DFT results

Calculations on an O atom (neighbours Zn at 1.95 Å (which has 5 O), Zn at 1.97 Å (4 O), In at 2.11 Å (6 O), Zn at 2.30 Å (4 O); 2.5 Å from the defect) at interstitial H (charge -1; as H on metal; nearest metals Zn at 1.7 Å, In at 1.9 Å, Zn at 3.0 Å, Ga at 3.3 Å and Ga at 3.5 Å) in amorphous InGaZnO4 of low density (5.53 g/cm³) with DFT-r2SCAN (remark: not checked against measurements; a learned potential made the glass; usually not the lowest form at this charge; without the cell's charged background, about 0.2 eV higher per unit of positive charge; with the core hole its sign may differ) yield an initial-state contribution to the O 1s binding energy shift from the average over O atoms in the defect-free film of -0.29 eV and an initial-state chemical shift of the O 1s XPS binding energy from the same atom's defect-free value of -0.66 eV.
Calculations on an O atom (bonded to 3 Ga; 2.90 Å from the defect) at an O vacancy holding two H (charge 0; as two H on metals; the missing O was bonded to 3 Ga; nearest metals Ga at 1.6 Å, Ga at 2.0 Å, Ga at 2.1 Å, Ga at 3.5 Å and Ga at 3.5 Å) in Ga-Zn-O in the amorphous phase (Ga:Zn at. ratio 5:1) with DFT-r2SCAN (remark: not checked against measurements; a learned potential made the glass; with the core hole its sign may differ) yield an initial-state contribution to the O 1s binding energy shift from the average over O atoms in the defect-free film of -0.15 eV and an initial-state chemical shift of the O 1s XPS binding energy from the same atom's defect-free value of -0.36 eV.